Simulation summary

At the r²SCAN+U shifted to the HSE06 gap level, calcite-type vanadium borate (R-3c, no. 167) shows a direct absorption edge (α = 1 μm⁻¹) of 3.14 eV, a calculated absorption onset relative to the band gap of 0.32 eV, a direct absorption edge (α = 10 μm⁻¹) of 3.50 eV, an absorption coefficient at 589 nm from direct transitions of 0.00 per μm and an ideal solar conversion efficiency of a 0.5 micron thick PV cell without phonon-assisted absorption of 3.3 %. At the r²SCAN+U shifted to the HSE06 gap level, NaNiGaF6 (P42nm) shows a direct absorption edge (α = 1 μm⁻¹) of 6.61 eV, a calculated absorption onset relative to the band gap of 0.15 eV, a direct absorption edge (α = 10 μm⁻¹) of 8.04 eV, an absorption coefficient at 589 nm from direct transitions of 0.00 per μm and an ideal solar conversion efficiency of a 0.5 micron thick PV cell without phonon-assisted absorption of 0.0 %. At the r²SCAN shifted to the HSE06 gap level, Ca2WO5 (P21/c) shows a direct absorption edge (α = 1 μm⁻¹) of 4.39 eV, a calculated absorption onset relative to the band gap of 0.15 eV, a direct absorption edge (α = 10 μm⁻¹) of 4.73 eV, an absorption coefficient at 589 nm from direct transitions of 0.00 per μm and an ideal solar conversion efficiency of a 0.5 micron thick PV cell without phonon-assisted absorption of 0.0 %. At the r²SCAN+U shifted to the HSE06 gap level, manganese tellurite (Pnma, no. 62) shows a direct absorption edge (α = 1 μm⁻¹) of 4.14 eV, a calculated absorption onset relative to the band gap of 0.15 eV, a direct absorption edge (α = 10 μm⁻¹) of 4.40 eV, an absorption coefficient at 589 nm from direct transitions of 0.00 per μm and an ideal solar conversion efficiency of a 0.5 micron thick PV cell without phonon-assisted absorption of 0.0 %. According to r²SCAN shifted to the HSE06 gap+SOC, BaPbBe2F8 (C2/m, no. 12) has a direct absorption edge (α = 1 μm⁻¹) of 6.44 eV, a calculated absorption onset relative to the band gap of 0.00 eV, a direct absorption edge (α = 10 μm⁻¹) of 6.44 eV, an absorption coefficient at 589 nm from direct transitions of 0.00 per μm and an ideal solar conversion efficiency of a 0.5 micron thick PV cell without phonon-assisted absorption of 0.0 %. According to r²SCAN shifted to the HSE06 gap, Mg2MoO4(SeO3) (P21) has a direct absorption edge (α = 1 μm⁻¹) of 5.36 eV, a calculated absorption onset relative to the band gap of 0.03 eV, a direct absorption edge (α = 10 μm⁻¹) of 5.49 eV, an absorption coefficient at 589 nm from direct transitions of 0.00 per μm and an ideal solar conversion efficiency of a 0.5 micron thick PV cell without phonon-assisted absorption of 0.0 %. At the r²SCAN shifted to the HSE06 gap level, Zn2TiON2 (Cmc21, no. 36) shows a direct absorption edge (α = 1 μm⁻¹) of 3.44 eV, a calculated absorption onset relative to the band gap of 0.07 eV, a direct absorption edge (α = 10 μm⁻¹) of 4.30 eV, an absorption coefficient at 589 nm from direct transitions of 0.00 per μm and an ideal solar conversion efficiency of a 0.5 micron thick PV cell without phonon-assisted absorption of 1.3 %. According to r²SCAN shifted to the HSE06 gap, Rb2ReO2F4 (C2/m, no. 12) has a direct absorption edge (α = 1 μm⁻¹) of 3.41 eV, a calculated absorption onset relative to the band gap of 0.01 eV, a direct absorption edge (α = 10 μm⁻¹) of 5.81 eV, an absorption coefficient at 589 nm from direct transitions of 0.00 per μm and an ideal solar conversion efficiency of a 0.5 micron thick PV cell without phonon-assisted absorption of 0.2 %.